wurtzite Al0.75Sc0.25N alloyed with Y at 8.33% of the cation sites, (0001) film, equibiaxial strain +1%, one SQS realization, cell contents Al32Sc12Y4N48 by LDA (remark: not checked against measurements) -> open-circuit LA velocity along c, vL^D 8.37 km/s
F on O's site in amorphous InGaZnO4 (cooled at 270 K/ps), charge -1, as a fluoride ion, with two electrons trapped near it, with F bonded to Ga at 1.99 Å, In at 2.17 Å, In at 2.34 Å by r²SCAN (remark: a learned potential made the glass; in a larger cell the conduction band may take its electrons) -> highest harmonic LVM wavenumber of the defect in a rigid host 469 cm^-1, Bader charge q_Bader of that F -0.81 e
Cl-covered monoclinic HfO2(-111), 9.2 Cl atoms/nm², ligand transfer Cl* + Hacac → acac* + HCl, which hands acac to a top Hf atom (originally bonded to 4 O and 3 Cl), 1.31 nm² surface cell by r²SCAN+rVV10 (remark: this method missed its lab check on barriers; a higher saddle may lie on the way; a lower path may exist; includes the strain of a crowded layer) -> activation barrier relative to the adsorbed state 1.36 eV, ETS relative to the separated reactants 0.80 eV, overall energy barrier, desorption included (largest energy rise from any state to any later state) 1.36 eV
orthorhombic zirconium silicide ZrSi2 (space group Cmcm, #63), Al_Si center, Si (4c), 1NN: Si, 2.39 Å by r²SCAN (remark: not checked against measurements) -> formation energy relative to the most stable Al site in the extreme Zr-rich limit, where a native defect has zero formation energy 0.28 eV, formation energy relative to the most stable Al site in the extreme Si-rich limit, where a native defect has zero formation energy 0.50 eV, formation energy relative to the most stable Al site, at the midpoint of the chemical potential range 0.28 eV
BuOH adsorbed on bare β-Mo2N(001), coverage 0.69 per nm², intact by rev-vdW-DF2 (remark: the surface is metastable, as it has a lower form) -> shortest O(adsorbate)-Mo(surface) bond length 2.27 angstrom
m-ZrO2 (-111) slab in vacuum (P21/c, 5 cation layers), surface loading of 3 NH3 for every 44 Å² of each face by r²SCAN on r²SCAN+rVV10 geometries (remark: not checked against measurements; sensitive to the arrangement of H) -> unsigned vacuum potential jump ΔV_vac between opposite faces 0.00 eV
amorphous SiO2 of low density, one CO2 molecule, at one cell's lowest site, centred 2.85 Å from the nearest atom of the undisturbed glass, closest contact C to O 2.86 Å, at rest by r²SCAN+rVV10 (remark: the glass is a bond-switching model) -> 7th largest harmonic wavenumber of the guest species with the host immobilized 80 cm^-1, 8th largest harmonic wavenumber of the guest species with the host immobilized 60 cm^-1, 9th largest harmonic wavenumber of the guest species with the host immobilized 40 cm^-1
orthorhombic nickel silicide Ni2Si(011) slab (space group Pnma, #62), outer planes as cut: Si2/Si2/Ni2/Ni2 at depths of 0.0/0.9/1.1/1.9 Å, axes: 5.0 × 3.7 × 7.0 Å by r²SCAN+rVV10//rev-vdW-DF2 (remark: not checked against measurements) -> surface energy per unit area (at mid-range chemical potentials) 2.68 J m⁻²
wurtzite AlN alloyed with In at 16.7% of the cation sites, (0001) film, equibiaxial strain +1%, one SQS realization, cell contents Al40In8N48 by r²SCAN+rVV10 -> Bader charge of Al (average) 2.49 e, Bader charge of In (average) 1.55 e, Bader charge of N (average) -2.34 e
reaction Ru(dmpd)2(g) + 28 O3(g) → Ru(s) + 14 CO2(g) + 11 H2(g) + 28 O2(g), dmpd: 2,4-dimethylpentadienyl by ωB97M(2) with measured sublimation enthalpies (remark: the same calculation in ωB97M-V missed its lab check) -> ΔH_rxn(298 K) -108.98 eV
amorphous multicomponent oxide with In, Ga and Zn cations in a mole ratio of 2:2:1, In atom (bonded to 5 O; 3.18 Å from the defect) at interstitial H (charge -1; as a hydroxyl; nearest metals Ga at 2.4 Å, Zn at 2.6 Å, Zn at 2.6 Å, In at 2.8 Å and Ga at 2.9 Å) by HSE06 on r²SCAN geometries (remark: such values missed their lab check, which had only other elements; a learned potential made the glass; it may ionize in a larger cell; metals trap two of the electrons, and in HSE06 such forms are almost never as stable as charge +1; the sign means little, as η is near 1) -> quadrupole coupling constant C_Q of ¹¹⁵In 229 MHz
aqueous [MoO3F(H2O)2]⁻ ion, octahedral, S = 0 by B3LYP-D4/C-PCM with 12 explicit outer waters -> average molybdenum–fluorine bond length 2.083 angstrom, Mo–oxo bond length (avg.) 1.745 angstrom, average molybdenum–water bond length 2.306 angstrom, number of hydrogen bonds accepted from the solute by outer-shell water molecules 4, no. of H-bonds accepted from outer H₂O 7